## tantalum atom replacing rhodium at the Σ3 [11̄0](112) symmetric tilt grain boundary in RhAl of CsCl type, substituting for Rh 1.4 Å from the boundary plane, one solute atom per 0.87 nm²
r2SCAN results
remark: not checked against measurements
segregation energy E_seg (zero: solute substituting in bulk RhAl, negative: bound): -0.65 eV